Computed values

Compound, Case, Theory, Remark, Average surface M–O_3c bond length [angstrom], Mean Bader charge qB of μ_3-O at the surface [e], Average surface M–O_4c bond length [angstrom], Mean Bader charge qB of μ_4-O at the surface [e], Average bond length d_avg between surface OH and its 2 coordinating cations [angstrom], Mean QTAIM charge of surface OH with 2 nearest-neighbour cations [e]
4-cation-layer (0001) free-standing slab of La₂O₃ in the hexagonal P-3m1 phase, "indexed on a 3.9 × 3.9 × 6.1 Å cell, 2×2 cell, with 1 H2O taken up on each face per 53 Å² cell", r2SCAN+rVV10, not checked against measurements; it may have no barrier to the lower form; only metastable, 2.32, -1.35, 2.38, -1.35, 2.46, -0.75